DFT results

At the MACE-MPA-0 (machine-learned potential) level, NaLiTa2O6 (space group R32) shows a bulk modulus B0 of 140 GPa.
According to PET-MAD-S 1.6 (machine-learned potential), monoclinic NbMoCu3Al3 (space group Pm, No. 6) has a bulk modulus B0 of 140 GPa.
At the DFT (LDA) level, cubic AgRu3 (space group Pm-3m, No. 221) (remark: doubtful) shows a bulk modulus B0 of 294 GPa.
According to GFN1-xTB (tight binding), rhombohedral graphite (C) (initial symmetry C2/m) has a bulk modulus B0 of 181 GPa. When C (diamond, Fd-3m) is measured, the bulk modulus is 442 GPa (isothermal).